First-principles data

gaseous Ir(Me-amd)(C2H4)2, name: (N,N'-dimethylacetamidinato)bis(ethylene)iridium | binary-encounter-Bethe (BEB) theory on G0W0 levels//ωB97X-D3(BJ) (remark: not checked against measurements) | total electron-impact ionization cross section at 50 eV: 35.7 Å² | total electron-impact ionization cross section at 70 eV: 37.1 Å² | total electron-impact ionization cross section at 100 eV: 35.8 Å² | total electron-impact ionization cross section at 200 eV: 28.1 Å² | total electron-impact ionization cross section at 500 eV: 16.4 Å² | total electron-impact ionization cross section at 1000 eV: 9.89 Å²